First-principles data

interstitial O near the interface of HfSiO4 on Si(001) (0.5 Å into the Si from interface 2, the lower (001) face of Si against HfSiO4, bonded to 2 Si at charge 0) was studied in HSE06 (remark: one site in one model; shallow levels aren't counted), where its stable charge across the gap of Si equals 0.00 e. Within HISS, oxygen vacancy (V_O) in the vicinity of the SiO2/Si(110) interface (z = 2.6 Å into a-SiO2 (z = 0 at interface 2), bonding neighbors: 2 Si) (remark: one site in one model; shallow levels aren't counted) is found to have a stable charge across the gap of Si of 0.00 e. Within HSE06, nitrogen vacancy (V_N) in the vicinity of the Si2N2O/Si(001) interface (z = 2.4 Å into a-Si2N2O (z = 0 at interface 1), bonding neighbors: 3 Si) (remark: one site in one model; shallow levels aren't counted; the defect moves or rebonds away from this site) is found to have a stable charge across the gap of Si of 1 e. a B-substituted Si dangling-bond site (two Si and one O back-bonds) near the Al2O3/Si(001) interface (0.6 Å deep in Si, interface 1, top Al2O3/Si(001) interface) was studied in HISS (remark: one site in one model; shallow levels aren't counted), where its stable charge across the gap of Si equals 0.00 e. Within HISS, the Si dangling bond backed by Si_2O, with added SH, in the interface region of HfO2 on a Si(001) substrate (0.6 Å inside the Si from interface 2, where its bottom (001) surface meets HfO2) (remark: one site in one model; shallow levels aren't counted; a lower structure may be missing; the passivant also bonds to other atoms) is found to have a stable charge across the gap of Si of 0.00 e. Within HISS, an N dangling bond (backed by two Si) near the interface of Si3N4 on Si(001) (3.1 Å into the amorphous Si3N4 from interface 1) (remark: one site in one model; shallow levels aren't counted) is found to have a stable charge across the gap of Si of -1 e.